At the PBE+rVV10L level, S4TaZr (P2/m) shows a density of states N(E) averaged over approximately EF ± 0.4 eV of 0.375 states/eV per atom.
At the vdW-DF-C09 level, a W_{Si}^× center (site 1 of 2) in C2SiW (P3m1) (32-atom supercell) shows a density of states N(E) averaged over approximately EF ± 0.4 eV of 0.343 states/eV per atom.
At the DFT-PBE level, Ge3Si (Cc) shows a density of states N(E) averaged over approximately EF ± 0.4 eV of 0.183 states/eV per atom and an enthalpy of mixing ΔH_mix with respect to pure Ia-3 silicon and Ia-3 germanium of 18.80 meV/atom.
At the DFT (LDA) level, a V_{Hf}^× center (site 3 of 3) in HfN2Zr (Pm) (24-atom supercell) shows a density of states N(E) averaged over approximately EF ± 0.4 eV of 0.261 states/eV per atom.
At the optB88-vdW level, N2ScTi (P4/mmm) shows a density of states N(E) averaged over approximately EF ± 0.4 eV of 0.304 states/eV per atom.
According to DFT-PBE, a V_{Si}^× center in C2MoSi (P63mc) (32-atom supercell) (remark: doubtful: the average over energy may be far from the value at the Fermi level itself, and can even change the other way) has a density of states N(E) averaged over approximately EF ± 0.4 eV of 0.412 states/eV per atom.
At the DFT-PBEsol level, a neutral N vacancy (site 3 of 4) in Ti7NbN8 (C2/m) (32-atom cell) shows a density of states N(E) averaged over approximately EF ± 0.4 eV of 0.416 states/eV per atom.
According to PW91, tetragonal YBa2Cu3O6 (P4/mmm) (remark: doubtful) has a density of states N(E) averaged over approximately EF ± 0.4 eV of 0.268 states/eV per atom.
At the r²SCAN+rVV10 level, a V_{Ti}^× center in fluorite-type H2Ti (48-atom supercell) shows a density of states N(E) averaged over approximately EF ± 0.4 eV of 0.405 states/eV per atom.
At the DFT-PBE level, FeNi3 (Cmmm) shows a density of states N(E) averaged over approximately EF ± 0.4 eV of 1.035 states/eV per atom, a spin polarization P close to the Fermi level of -66.93 % and a maximum atom-resolved spin moment of 2.846 μ_B. Experimentally, Fe0.25Ni0.75 (Pm-3m) has an ordered moment of 3.1 μB (single crystal, for Fe, 300 K, atomically ordered, neutron scattering).
At the WC level, Fe3NiAsP (Pmn21) shows a density of states N(E) averaged over approximately EF ± 0.4 eV of 0.826 states/eV per atom, a spin polarization P close to the Fermi level of -44.28 % and a maximum atom-resolved spin moment of 1.629 μ_B.
At the DFT-PBEsol level, Nb substituting for Ta (8-fold site) in hexagonal Ta5Si3 (P63/mcm) (1 in 20) shows a density of states N(E) averaged over approximately EF ± 0.4 eV of 0.623 states/eV per atom.